When conduction-band electrons in GeIrTe [P21/c, No. 14] is calculated with HSE06+SOC, the thermopower at 300 K for a doping level of 1e+18 cm⁻³ is -467 uV/K, the thermopower at 300 K for a doping level of 1e+19 cm⁻³ is -290 uV/K, the thermopower at 300 K for a doping level of 1e+20 cm⁻³ is -192 uV/K and the thermopower at 300 K for a doping level of 1e+21 cm⁻³ is -92 uV/K.
We ran HSE06+SOC on Mg2BaSi2 [I4/mmm, No. 139] and found that its thermoelectric power of the undoped crystal parallel to the a axis at 300 K is 2 uV/K, its thermoelectric power of the undoped crystal parallel to the a axis at 600 K is 5 uV/K, its thermoelectric power of the undoped crystal parallel to the a axis at 900 K is 8 uV/K, its intrinsic Seebeck coefficient along the c axis at 300 K is 15 uV/K, its intrinsic Seebeck coefficient along the c axis at 600 K is 18 uV/K and its intrinsic Seebeck coefficient along the c axis at 900 K is -7 uV/K.
We ran r2SCAN+rVV10 on C7H7CoNO6 [C2/c, No. 15] and found that its √⟨u_a²⟩ of Co at 298 K is 0.098 Å, its rms displacement of Co along the b axis at 298 K is 0.091 Å, its Co c-axis RMS displacement at 298 K is 0.131 Å, its √⟨u_a²⟩ of C at 298 K is 0.093 Å, its rms displacement of C along the b axis at 298 K is 0.097 Å and its C c-axis RMS displacement at 298 K is 0.150 Å.
When hexagonal perovskite WCr2Ba3O9 (at 600 K) is calculated with r2SCAN+U, the lattice thermal conductivity along the a axis within a single 100 nm grain is 2.5 W/mK, the intragrain lattice thermal conductivity along b for a grain size of 100 nm is 2.5 W/mK and the intragranular κ_lat along the c axis (grain size 100 nm) is 2.7 W/mK.
We ran HSE06 on cubic HfSrO3 and found that its electronic dielectric constant is 3.87, its index of refraction (n) is 1.97, its birefringence is 0.000, its reflectivity below the band gap is 0.106 and its optical polarizability is 8.15 Å³ per formula unit.
When ZnAu2Mn [Fm-3m, No. 225] is calculated with r²SCAN, the d_NN(Au–Zn) is 2.75 Å and the d_NN(Mn–Au) is 2.75 Å.
We ran r2SCAN+rVV10 and r2SCAN on WMoTe3Se [P3m1] and found that its maximum longitudinal piezoelectric coefficient e_33* is 0.02 C m⁻², its longitudinal piezoelectric d constant maximised over direction is 0.2 pC/N, its largest piezoelectric shear constant d is 0.3 pC/N, its magnitude of the hydrostatic piezoelectric coefficient d_h is 0.1 pC/N, its largest longitudinal piezoelectric voltage constant is 1.4 mV m/N and its maximum thickness-mode electromechanical coupling coefficient k_t² is 0.0 %.
We ran r²SCAN on PdKF3 [Pm-3m, No. 221] and found that its E_form is -2.12 eV per atom.
When PdMnAsO6 [C2/c, No. 15] (at 600 K) is calculated with r2SCAN+U, the lattice thermal conductivity along the a axis is 8.4 W/mK, the lattice thermal conductivity κ_l in the b direction is 6.9 W/mK and the c-axis phonon thermal conductivity k_ph is 3.5 W/mK.
We ran r2SCAN+SOC on hole-type charge carriers in Bi2OSe2 [P4/nmm, No. 129] (remark: The undoped crystal's own electrons and holes change the coefficient by 10 μV/K or more up to 10¹⁹ per cm³ at 600 K and up to 10²⁰ at 900 K, and the second set's often at heavier doping and lower temperature too. Those values, of which some even have their sign reversed, hang on the gap, and on giving electrons and holes the same relaxation time. r2SCAN usually makes a gap too narrow. HSE06 gives these bands a gap of 0.48 eV) and found that its thermopower at 600 K for a doping level of 1e+18 cm⁻³ is 4 uV/K, its thermopower at 600 K for a doping level of 1e+19 cm⁻³ is 310 uV/K, its thermopower at 600 K for a doping level of 1e+20 cm⁻³ is 165 uV/K and its thermopower at 600 K for a doping level of 1e+21 cm⁻³ is 89 uV/K.
When Ag2ZnF8 [P21/c] is calculated with r²SCAN, the Ag RMS displacement per axis at 298 K is 0.106 Å, the Zn RMS displacement per axis at 298 K is 0.109 Å and the F RMS displacement per axis at 298 K is 0.142 Å.
When conduction-band electrons in K2PtI6O18 [R-3, No. 148] is calculated with r2SCAN+SOC (remark: The electrons are so heavy that they may hop rather than move in bands, which the calculation assumes), the max. power factor/τ (T = 300 K) is 3.6 ×10¹⁰ W/(m K² s), the max. power factor/τ (T = 600 K) is 3.1 ×10¹⁰ W/(m K² s) and the max. power factor/τ (T = 900 K) is 3.6 ×10¹⁰ W/(m K² s).
We ran r2SCAN+SOC on hole-type charge carriers in Sr2NCl [R-3m, No. 166] (remark: The holes are so heavy that they may hop rather than move in bands, which the calculation assumes) and found that its thermopower at 600 K for a doping level of 1e+18 cm⁻³ is 943 uV/K, its thermopower at 600 K for a doping level of 1e+19 cm⁻³ is 745 uV/K, its thermopower at 600 K for a doping level of 1e+20 cm⁻³ is 547 uV/K and its thermopower at 600 K for a doping level of 1e+21 cm⁻³ is 350 uV/K.
We ran r²SCAN on Lu2GeO5 [P21/c, No. 14] (at 300 K) and found that its κ_lat is 3.2 W/mK, its lattice contribution to thermal conductivity in the isotopically pure limit is 3.2 W/mK, its lattice thermal conductivity including grain-boundary scattering (100 nm grains) is 2.2 W/mK, its lattice component of thermal diffusivity is 1.3 mm²/s, its volumetric heat capacity at constant volume is 2.48 MJ/(m³ K) and its heat-capacity-weighted mean anharmonic linewidth relative to frequency (%) is 2.4.
When MoKCs2F6 [Fm-3m, No. 225] is calculated with r2SCAN+U and HSE06, the max. polar LO freq. is 516 cm-1.
When Cu2WSe4 [I-42m] (at 600 K) is calculated with r2SCAN+rVV10, the κ_lat is 2.1 W/mK, the lattice contribution to thermal conductivity in the isotopically pure limit is 2.1 W/mK, the lattice thermal conductivity including grain-boundary scattering (100 nm grains) is 1.6 W/mK, the lattice component of thermal diffusivity is 1.2 mm²/s, the volumetric heat capacity at constant volume is 1.74 MJ/(m³ K) and the heat-capacity-weighted mean anharmonic linewidth relative to frequency (%) is 3.1.